Calculated properties

1. CuGaF4 (R-3m): PBE (remark: doubtful) density of states within about 0.2 eV of the Fermi energy 0.317 states/eV per atom, spin polarisation near the Fermi level -67.81 %